DFT results

PBE gives ZrHfSiGeO$_{8}$ in I-4m2 (+3.6% biaxial strain parallel to (001)) an E$_{strained}$ − E$_{unstrained}$ of 27.20 meV atom⁻¹ and a mean in-plane stress σ$_{∥}$ (positive = tensile) of 9.746 GPa.